Computed values

When an O atom (of a hydroxyl; neighbours Zn at 2.00 Å (which has 4 O), In at 2.17 Å (5 O); H at 0.970 Å; 0.97 Å from the defect) at interstitial H (charge +1; as a hydroxyl; nearest metals Zn at 2.4 Å, Ga at 2.5 Å, In at 2.8 Å, In at 2.9 Å and Zn at 2.9 Å) in amorphous InGaZnO4 is calculated with r2SCAN with half a core hole (remark: such values missed their lab check; a learned potential made the glass; includes a lasting rearrangement of the glass), the E_onset(with defect) − E_onset(without defect) for the same atom's O K-edge absorption is 1.24 eV and the centre-of-gravity shift of the O K-edge absorption spectrum with respect to the same atom in the defect-free cell is 0.74 eV.